Formula  Space group  System  Method  Remark  ²⁹Si a_iso [MHz]  ²⁹Si dipolar hyperfine coupling T (A∥ = a_iso + 2T) [MHz]
Si  -  interstitial osmium, charge 0, spin 1, about Td symmetry, nucleus: Si with 4 Si at 2.35 to 2.39 Å and 1 Os at 2.71 Å, 2.71 Å from the atom with the most spin, mean of 6 alike  DD-PBE0 on HSE06 geometries  rough, as it's sensitive to the k-mesh; the isotropic part lacks core polarization  6.01  0.53
β-Si3N4  P6_3/m  arsenic at the nitrogen position, charge -3, spin 1/2, on the N site with 3 Si at a mean 1.74 Å, about C1 symmetry, nucleus: Si with 4 N at 1.75 to 1.79 Å, 2.63 Å from the atom with the most spin  DFT-HSE06  this charge is never the stable one; the isotropic part lacks core polarization  -20.3  -2.96
alpha-quartz SiO2  P3221  interstitial C, charge -1, spin 1/2, about C1 symmetry, nucleus: Si with 5 O at 1.64 to 1.84 Å, 3.01 Å from the atom with the most spin  DD-PBE0 on HSE06 geometries  the isotropic part lacks core polarization  -30.7  -3.07
4H-SiC  -  complex of fluorine at the carbon position and a silicon vacancy defect, 4H polytype, charge 0, spin 1/2, on the hexagonal site of C and the quasi-cubic site of Si, about C1 symmetry, nucleus: Si with 4 C at 1.83 to 1.90 Å, 1.83 Å from the atom with the most spin, the 2nd highest in isotropic coupling's size of 3 such  DD-PBE0 on HSE06 geometries  the isotropic part lacks core polarization  25.2  0.39